Computed values

When Zn2BeO3 (Cmc21) is calculated with r2SCAN+rVV10, the density is 5.33 g/cm³, the energy above competing phases is 17 meV/atom and the cohesive energy is 4.73 eV/atom.
We ran r2SCAN+rVV10 on Pt2InTe3 (P-3m1, no. 164) and found that its density is 9.87 g/cm³, its energy above competing phases is -2 meV/atom, its cohesive energy is 4.18 eV/atom and its states at Fermi level is 0.26 per eV per atom.
We ran r²SCAN on HfCrB4 (Cmmm) and found that its density is 8.53 g/cm³, its energy above competing phases is 22 meV/atom, its cohesive energy is 6.46 eV/atom and its states at Fermi level is 0.24 per eV per atom.
When ZrW7 (P4/mmm, no. 123) is calculated with r²SCAN, the density is 17.41 g/cm³, the energy above competing phases is 88 meV/atom, the cohesive energy is 7.65 eV/atom and the states at Fermi level is 0.40 per eV per atom.
We ran r2SCAN+rVV10 on SmAl3Br12 (P3_121, no. 152) and found that its density is 3.57 g/cm³ and its energy above competing phases is 12 meV/atom.
When Tl3SbS3 (R3m, no. 160) is calculated with r2SCAN+rVV10, the density is 7.13 g/cm³, the energy above competing phases is -8 meV/atom and the cohesive energy is 3.15 eV/atom.
We ran r²SCAN on Ba4PtO6 (R-3c, no. 167) and found that its density is 7.25 g/cm³, its energy above competing phases is -27 meV/atom and its cohesive energy is 5.17 eV/atom.
We ran r²SCAN on ordered BeSn0.5Ge0.5P2 (I-4, no. 82) and found that its density is 3.70 g/cm³, its energy above competing phases is 15 meV/atom and its cohesive energy is 3.84 eV/atom.
When AgCdF3 (R3c, no. 161) is calculated with r2SCAN+rVV10, the density is 6.34 g/cm³, the energy above competing phases is 60 meV/atom and the cohesive energy is 3.36 eV/atom.
We ran r²SCAN on MgWIr2 (P4/mmm) and found that its density is 16.43 g/cm³, its energy above competing phases is 5 meV/atom, its cohesive energy is 6.36 eV/atom and its states at Fermi level is 0.45 per eV per atom.
When Pt2Te3 (R-3m) is calculated with LDA, the density is 11.20 g/cm³, the energy above competing phases is -2 meV/atom and the states at Fermi level is 0.27 per eV per atom.
When Pd5Te2 (C2/m, no. 12) is calculated with r²SCAN, the density is 10.67 g/cm³, the energy above competing phases is 32 meV/atom, the cohesive energy is 3.85 eV/atom and the states at Fermi level is 0.53 per eV per atom.
We ran r²SCAN on Sc2OSe2 (P21/c) and found that its density is 4.59 g/cm³, its energy above competing phases is 78 meV/atom and its cohesive energy is 5.71 eV/atom.
When ScInTe3 (Cmc2_1, no. 36) is calculated with r²SCAN, the density is 5.24 g/cm³, the energy above competing phases is 16 meV/atom and the cohesive energy is 3.58 eV/atom.
When Hf4TiN4 (I4/m, no. 87) is calculated with r²SCAN, the density is 12.14 g/cm³, the energy above competing phases is 52 meV/atom, the cohesive energy is 7.24 eV/atom and the states at Fermi level is 0.38 per eV per atom.
We ran r2SCAN+rVV10 on Na7Cd2 (P-3m1, no. 164) and found that its density is 2.41 g/cm³, its energy above competing phases is 40 meV/atom, its cohesive energy is 1.18 eV/atom and its states at Fermi level is 0.45 per eV per atom.
When SbTe5 (P2/m, no. 10) is calculated with optB86b-vdW, the density is 6.60 g/cm³, the energy above competing phases is 42 meV/atom and the states at Fermi level is 0.50 per eV per atom.
We ran r²SCAN on TlPd2Se3 (P-3m1) and found that its density is 7.66 g/cm³, its energy above competing phases is -44 meV/atom and its cohesive energy is 3.43 eV/atom.
When Sc3AlSi2 (Immm, no. 71) is calculated with r²SCAN, the density is 3.22 g/cm³, the energy above competing phases is 41 meV/atom, the cohesive energy is 4.89 eV/atom and the states at Fermi level is 0.55 per eV per atom.
We ran r²SCAN on MgVO3 (Cmcm, no. 63) and found that its density is 2.95 g/cm³, its energy above competing phases is -1 meV/atom and its cohesive energy is 5.80 eV/atom.
We ran r²SCAN on Na2MnCl4 (Pbam, no. 55) and found that its density is 2.56 g/cm³, its energy above competing phases is 7 meV/atom and its cohesive energy is 3.40 eV/atom. In experiments on it, the density is 2.53 g/cm³ (Sr2PbO4 type, single crystal, flotation in toluene).
We ran r2SCAN+rVV10 on Be2C (Fm-3m) and found that its density is 2.48 g/cm³, its energy above competing phases is -297 meV/atom and its cohesive energy is 5.46 eV/atom. When Be2C (Fm-3m) is measured, the density is 2.44 g/cm³ (ceramic, true specific gravity) and the cohesive energy is 5.12 eV per atom (cubic, atomization energy from thermochemical data at 298 K).
We ran r2SCAN+rVV10 on MgAuGa (P-62m, no. 189) and found that its density is 9.23 g/cm³, its energy above competing phases is -35 meV/atom, its cohesive energy is 3.32 eV/atom and its states at Fermi level is 0.26 per eV per atom.
We ran r2SCAN+U on Mg4Co3Al2Sn3O16 (Cm, no. 8) and found that its density is 4.99 g/cm³ and its energy above competing phases is 136 meV/atom.
When NiIrB (Fdd2, no. 43) is calculated with r²SCAN, the density is 13.02 g/cm³, the energy above competing phases is 24 meV/atom, the cohesive energy is 6.21 eV/atom and the states at Fermi level is 0.57 per eV per atom.
When RbAg3Te2 (P-1) (no spin) is calculated with r2SCAN+rVV10, the density is 6.55 g/cm³ and the cohesive energy is 3.01 eV/atom.
We ran r2SCAN+rVV10 on 2H-MoS2 (P63/mmc) and found that its density is 4.90 g/cm³, its energy above competing phases is -258 meV/atom and its cohesive energy is 5.04 eV/atom. Experiment gives MoS2 (P63/mmc) a density of 4.9982 g/cm³ (molybdenite, 299 K, X-ray diffraction) and a cohesive energy of 5.13 eV per atom (heats of formation).
We ran r2SCAN+rVV10 on NaLiZnS2 (P3m1) and found that its density is 2.96 g/cm³, its energy above competing phases is -12 meV/atom and its cohesive energy is 3.37 eV/atom. As measured, NaLiZnS2 (P-3m1) has a density of 2.885 g/cm³ (calculated from X-ray cell).
When Cs2SiAs2 (Ibam, no. 72) is calculated with r²SCAN, the density is 4.08 g/cm³, the energy above competing phases is -99 meV/atom and the cohesive energy is 2.96 eV/atom.
When hcp silver (P6_3/mmc, no. 194) is calculated with r²SCAN, the density is 10.33 g/cm³, the energy above competing phases is 6 meV/atom, the cohesive energy is 2.86 eV/atom and the states at Fermi level is 0.27 per eV per atom. In experiments on Ag (Fm-3m), the density is 10.5 g/cm³ (bulk). In experiments on Ag (ccp), the cohesive energy is 286 kJ/mol, or 2.96 eV per atom (heat of atomization at 298 K).
We ran r²SCAN on Sc2VRh5B2 (P4/mbm, no. 127) and found that its density is 8.49 g/cm³, its energy above competing phases is 38 meV/atom, its cohesive energy is 6.05 eV/atom and its states at Fermi level is 0.21 per eV per atom.
We ran r2SCAN+rVV10 on ordered Mg0.25Cd0.25Zn0.5Se (I-4, no. 82) and found that its density is 4.90 g/cm³, its energy above competing phases is 15 meV/atom and its cohesive energy is 3.11 eV/atom.